Compound & Symmetry & Case & Functional & Remark & Mass-weighted displacement ΔQ between the charge states (0/-1) [amu^½ Å] & Largest displacement of an atom between the charge states (0/-1) [Å] \\
\hline
monoclinic hafnium oxide & P21/c, no. 14 & point defect Co_Hf, net spin 5 μB at charge 0 and 4 μB at charge -1 & HISS & the same atoms are lower as another defect & 3.57 & 0.26 \\